Calculated properties

Formula	Symmetry	Functional	Computed min. direct gap [eV]
SrScAgS$_3$	#63	GGA-PBEsol	1.400